Simulation summary

Compound  Space group  Case  Theory  Workfunction [eV]
TbNi2B2  C2/c  (11-1) surface, ending in Tb over Ni  r2SCAN meta-GGA  2.71
DyCr4Al8 intermetallic  I4/mmm, no. 139  (110) surface, 2 Cr termination above 2 Al  r2SCAN meta-GGA  4.09
B20 manganese monogermanide(111) slab  -  a half layer of Ge termination above Mn  r2SCAN meta-GGA  4.33
inverse Heusler GaCoFe2(111) slab  -  a half layer of Fe termination above Ga  r2SCAN meta-GGA  4.24
Y2PdAl8  P4/mmm  (113) surface, ending in 2 Al over YAl  r2SCAN meta-GGA  4.22
MnCo3Ga2 intermetallic  Cmmm, no. 65  (001) surface, 3 Co termination above MnGa2  r2SCAN meta-GGA  4.23
tantalum niobium boride TaNb2B6  P6/mmm, no. 191  (10-10) surface, B (out of 3 B) termination above B (out of 3 B) and TaNb2  r2SCAN meta-GGA  4.48
calcium palladium gold arsenide Ca2PdAuAs2  P-6m2, no. 187  (10-12) surface, AuAs termination above Ca  r2SCAN meta-GGA  4.05